Computed values

hybrid DFT (HSE06) gives a regular Hf-O bond near the interface of HfO2 on Ge(001) (1.8 Å into the amorphous HfO2 from interface 1, the upper (001) face of Ge against HfO2, total charge 0, reaction: among the atoms of Hf-O + H2O, a step that breaks Ge-Ge, O-Hf, O-Hf, Hf-O and O-H and forms Ge-O, Hf-O, Hf-O and O-H) (remark: one path at one site in one model; a more direct path may be much lower; an end point may not be fully relaxed; r2SCAN's zero-point terms may not suit the hybrids; not checked against measurements) an apparent activation energy relative to the separated neutral site and gas-phase H₂O of 1.11 eV.